Simulation summary

Compound & System & Theory & Remark & ΔE_removal at the most favorable site found, with any ligands drawn from the surface [eV] \\
\hline
Ge(100)-(2×1) with singly H-capped dimer atoms and 0.8 O/nm² adsorbed & removal of one surface atom as GeO(g), 1.28 nm² cell & rev-vdW-DF2//r2SCAN+rVV10 & not checked against measurements; an upper bound & 2.93 \\